VC [Fm-3m], interstitial O, O takes a site of C and pushes that atom out, under 1 bar each of H2O and H2, if no compound forms by RPBE on rescaled r2SCAN geometries (remark: not checked against measurements; run without spin, though r2SCAN would give the crystal moments) -> base-10 logarithm of the solid solubility of oxygen at 100 °C in atoms per matrix atom -38.3, base-10 logarithm of the solid solubility of oxygen at 400 °C in atoms per matrix atom -21.7, base-10 logarithm of the solid solubility of oxygen at 800 °C in atoms per matrix atom -13.9
Mo2C [Pbcn], interstitial O, under 1 bar of O2, if no compound forms by PBEsol on rescaled r2SCAN geometries (remark: not checked against measurements; the lowest interstitial has a host atom off its site, which may take a high barrier to reach; in the undisturbed crystal it would dissolve less, bind to vacancies more strongly and perhaps move faster; beyond the dilute limit, so only a formal value) -> base-10 logarithm of the solid solubility of oxygen at 100 °C in atoms per matrix atom -0.5
tetragonal Ta₄N₅ [I4/m, no. 87], oxygen in an interstitial position (Oᵢ), under 1 bar each of H2O and H2, if no compound forms by r2SCAN+rVV10 on rescaled r2SCAN geometries (remark: not checked against measurements) -> base-10 logarithm of the solid solubility of oxygen at 100 °C in atoms per matrix atom -40.4, base-10 logarithm of the solid solubility of oxygen at 400 °C in atoms per matrix atom -23.5, base-10 logarithm of the solid solubility of oxygen at 800 °C in atoms per matrix atom -15.5